Computed values

1. B2H6 adsorbed on bare Si(100), with buckled dimers (p(2×2)), coverage 0.85 per nm², reacted: 1 of its B on 1 Si, 1 of its H on 1 Si, rearranged, and in the adsorbate 1 B-H bond opened: HSE06-D3//r2SCAN+rVV10 (remark: the same calculation in r2SCAN+rVV10 missed its lab check; other products may be lower) reactive adsorption energy from the gas (negative if exothermic) -1.32 eV
2. NO on amorphous SiO₂ with 4.1 Si-CH₃ groups/nm², coverage 0.69 per nm², reacted: CH3NO (with CH3 from the surface, on Si): ωB97M-V//r2SCAN+rVV10 (remark: not checked against measurements; one small patch, and a learned potential made the glass; other products may be lower) reactive adsorption energy from the gas (negative if exothermic) -0.74 eV